* skutterudite IrP3 (Im-3), As substituting for P, 1 in 24: DFT-LDA theoretical occupied-unoccupied gap 0.162 eV
* CsVN2 (Fd-3m), Ta substituting for V, 1 in 8: r²SCAN+rVV10 substitutional energy -0.37 eV
* AuSn3Sb (P21/c), (001) surface, 11.9 Å film: r²SCAN+rVV10 (remark: doubtful: it includes the strain energy of another functional's geometry) surface formation energy 0.55 J/m^2
* TaZrSi (P4/nmm, tetragonal), (100) face, 9.5-Å-thick slab: GGA-PBEsol electronic density of states near the Fermi level (within about 0.2 eV) 0.847 states/eV per atom
* Ir₃CoTi₄Ge₄ (Pm, monoclinic): GGA-PBEsol average volume per atom 14.6 Å^3/atom
* L10 PtNi (P4/mmm, tetragonal), Ge atom occupying a Pt lattice site (GePt), site fraction 1/16: mBEEF (remark: doubtful: the cells may be in different spin or electronic states, so their differences needn't come from the stated change) electronic density of states near the Fermi level (within about 0.4 eV) 0.676 states/eV per atom, spin polarization ratio near the Fermi energy -46.58 %, total spin magnetic moment of the cell 20.36 Bohr magnetons, largest local magnetic moment (spin contribution) 1.098 Bohr magnetons
* Au₂Ir₆TaY₇ (I4/mmm, tetragonal), dopant pair: middle: HSE06 hybrid DFT (remark: doubtful: it includes the strain energy of another functional's geometry) binding energy Eb of the defect pair (negative for attraction) 0.046 eV
* Sn₅S₆ (C2/m, monoclinic), (010) face, 16.9-Å-thick slab: HSE06 hybrid DFT electron affinity χ 4.41 eV
* Al₆AsSb₅ (Pmm2, orthorhombic), neutral As on the Al site (AsAl) (site 4 of 4), 48-atom supercell, elemental reference states: GGA-PBEsol defect formation enthalpy ΔHf 1.41 eV
* KNa2LaCl6 (R3), neutral Cl vacancy (site 2 of 2), 30-atom cell: r2SCAN meta-GGA total spin magnetic moment of the cell 1 Bohr magnetons, largest local magnetic moment (spin contribution) 0.213 Bohr magnetons
* Sc6RuTeSe (P-6): r²SCAN+rVV10 (remark: doubtful: it includes the strain energy of another functional's geometry) mixing energy relative to Sc₆RuSe₂ and Sc₆RuTe₂ in the P6̄2m structure 6.265 meV atom⁻¹
* Y2ScN3 (Immm): r2SCAN meta-GGA theoretical minimum direct band gap 0.937 eV